Comparing methods with experiment: density

Ga4SnS7 (Pc): calculated: DFT-r2SCAN 3.67 g/cm³; r2SCAN+rVV10 3.76 g/cm³ | measured: 3.757 g/cm³ (monoclinic, calculated from X-ray cell)
BaGeOS2 (P212121): calculated: r2SCAN+rVV10 3.95 g/cm³; DFT-PBE 3.63 g/cm³ | measured: 3.925 g/cm³ (orthorhombic, calculated from X-ray cell); 3.848 g/cm³ (orthorhombic, calculated from X-ray cell)
Cs2KVF6 (Fm-3m): calculated: r2SCAN+rVV10 4.33 g/cm³; DFT-r2SCAN 4.23 g/cm³; DFT-PBE 4.01 g/cm³ | measured: 4.2 g/cm³ (elpasolite, powder)
NaBaP3O9·3H2O (P-1): calculated: r2SCAN0 2.78 g/cm³; DFT-r2SCAN 2.75 g/cm³ | measured: 2.771 g/cm³ (single crystal, X-ray density)
ziesite (Cu2V2O7): calculated: r2SCAN+U 3.85 g/cm³; DFT-r2SCAN 3.87 g/cm³; r2SCAN+U+rVV10 3.92 g/cm³ | measured: 3.86 g/cm³ (β (ziesite), measured specific gravity, synthetic)
Gd4Si3S12 (P21/c): calculated: DFT-r2SCAN 4.08 g/cm³ | measured: 4.185 g/cm³ (monoclinic, single crystal, calculated from X-ray cell)
Tb (Im-3m): calculated: DFT-r2SCAN 8.08 g/cm³ | measured: 7.82 g/cm³ (β, body-centered cubic, 1562 K)
BaCO3 (Pnma): calculated: DFT-PBE 3.76 g/cm³; DFT (LDA) 4.574 g/cm³ | measured: 4.308 g/cm³ (witherite, 299 K, X-ray cell volume); 4.3 g/cm³ (288 K); 4.2865 g/cm³ (witherite)
V2GeC (P63/mmc): calculated: DFT-r2SCAN 6.6 g/cm³ | measured: 6.5 g/cm³; 6.49 g/cm³ (theoretical density from lattice parameters)
Li3Pb (Fm-3m): calculated: DFT-r2SCAN 5.12 g/cm³; DFT-PBEsol 5.234 g/cm³; DFT-PBE 5.04 g/cm³ | measured: 5.06 g/cm³ (β-Li3Bi type, X-ray density, X-ray diffraction)
potassium β-alumina (KAl11O17): calculated: DFT-r2SCAN 3.27 g/cm³ | measured: 3.3 g/cm³ (β-alumina)
A-type Pm2O3: calculated: DFT-r2SCAN 7.48 g/cm³; DFT-PBEsol 7.653 g/cm³ | measured: 7.49 g/cm³ (A-form (hexagonal)); 7.53 g/cm³ (hexagonal)